SrSbAsO6 in P312 | HSE06+BSE | electron–hole binding energy of the lowest direct excitonic state: 0.881 eV | lowest bright exciton energy: 4.368 eV | n_BSE(589 nm): 1.887
La4Hg3Ga in R-3m | HSEsol+SOC | calculated band-gap energy: 0.0 eV
γ-TiCu, +3% shear deformation between [100] and [001] | HSE06 hybrid DFT | lowest q = 0 optical phonon frequency ν_opt (minus sign if imaginary): 175.8 cm-1
KMgP in P4/nmm | DFT (PBEsol) | average lattice thermal conductivity at room temperature: 4.223 W m-1 K-1 | basal-plane (⊥ c) lattice thermal conductivity at room temperature: 5.358 W m-1 K-1 | lattice thermal conductivity κL along c at room temperature: 1.955 W m-1 K-1 | isotopically pure lattice thermal conductivity κ_pure at room temperature, averaged over x, y and z: 4.292 W m-1 K-1